DFT results

Within r2SCAN+rVV10, the RhAl(110)/w-AlN(0001)/RhAl(110) heterostructure under short-circuit boundary conditions (8 cation planes thick, CsCl-type RhAl strained to fit the film, abrupt single-domain model, polarized from bottom to top, with one N vacancy in the outermost layer at the bottom interface, one per 83 Å², neutral cell, planes counted from the interface that the polarization points away from) (remark: not checked against measurements; the electrode is strained by up to 6.4%; an electrode reconstructed) is found to have an out-of-plane polar cation-anion offset in cation plane 7 of 0.59 Å and an out-of-plane polar cation-anion offset in cation plane 8 of 0.62 Å.
Within r2SCAN+rVV10, the WSi2(110)/w-AlN(0001)/WSi2(110) heterostructure under short-circuit boundary conditions (8 cation planes thick, tetragonal WSi2 strained to fit the film, abrupt single-domain model, polarized from bottom to top, with one N moved from the film's outermost layer into the electrode at the top interface, one per 75 Å², neutral cell, planes counted from the interface that the polarization points away from) (remark: not checked against measurements; an electrode reconstructed) is found to have an out-of-plane polar cation-anion offset in cation plane 7 of 0.59 Å and an out-of-plane polar cation-anion offset in cation plane 8 of 0.64 Å.
Within r2SCAN+rVV10, the NiAl(110)/w-AlN(0001)/NiAl(110) heterostructure under short-circuit boundary conditions (8 cation planes thick, CsCl-type NiAl strained to fit the film, abrupt single-domain model, polarized from bottom to top, with one N moved from the film's outermost layer into the electrode at the top interface, one per 42 Å², neutral cell, planes counted from the interface that the polarization points away from) (remark: not checked against measurements; the electrode is strained by up to 6.0%) is found to have an out-of-plane polar cation-anion offset in cation plane 7 of 0.59 Å.
Within r2SCAN+rVV10, a shorted capacitor of tetragonal (P4mm) BaTiO3 (001) between VN(001) electrodes (16 cation planes thick, ending in TiO2 below and BaO above, rock-salt VN strained to fit the film, abrupt single-domain model, polarized away from the top interface, planes counted from the interface that the polarization points away from) (remark: not checked against measurements) is found to have an out-of-plane polar cation-anion offset in cation plane 7 of 0.14 Å, an out-of-plane polar cation-anion offset in cation plane 8 of 0.16 Å, an out-of-plane polar cation-anion offset in cation plane 9 of 0.13 Å, an out-of-plane polar cation-anion offset in cation plane 10 of 0.14 Å, an out-of-plane polar cation-anion offset in cation plane 11 of 0.12 Å and an out-of-plane polar cation-anion offset in cation plane 12 of 0.13 Å.